{"formula": "body-centered tetragonal elemental tin", "sg": "I4/mmm", "case": "lead at a substitutional site (Pb_Sn), doped with 12.5% lead", "xc": "PBE", "density of states within about 0.4 eV of the Fermi level [states/eV per atom]": 0.560}